r²SCAN ΔSCF on r²SCAN+rVV10 geometries predicts that a C atom (in C6H14NSi; bonded to H, N and 2 C; one of 2 alike) of reacted SiH3(NiPr2) (split into C6H14NSi (on Ru) and 3 × H (on Ru)) on clean Ru(0001) (adsorption density 0.99 nm⁻²) (remark: not checked against measurements; other products may be lower) has an initial-state part of the C 1s shift (relative to C bonded to H, N and 2 C in gaseous SiH3(NiPr2), after adding the adsorbate-free surface's work function) of 1.05 eV.